Computed values

Formula & Symmetry & Method & Result \\
\hline
(112̄0)-oriented Ir₂BaO₆ surface & #146 & RPBE & adsorption energy of O by RPBE 1.21 eV; adsorption energy of Cl by RPBE -0.31 eV; adsorption energy of O less that of Cl by RPBE 1.52 eV \\
MgZnSe2 & P-4m2 & r²SCAN & bulk modulus 57 GPa \\